Calculated properties

* (111) face of bare aluminum, ordered monolayer of the thiol C12H26S (R-SH → RS* + ½ H2, R = dodecyl), surface density 3.63 molecules per nm², 1 in each cell: optB88-vdW on rev-vdW-DF2 geometries (remark: not checked against measurements; noisy by about 0.05 eV) work function of the uncoated surface 4.23 eV
* (100) face of bare copper, ordered monolayer of the thiol C6HF5S (R-SH → RS* + ½ H2, R = pentafluorophenyl), surface density 3.94 molecules per nm², 2 in each cell: optB88-vdW on rev-vdW-DF2 geometries (remark: not checked against measurements; noisy by about 0.05 eV) work function of the uncoated surface 4.86 eV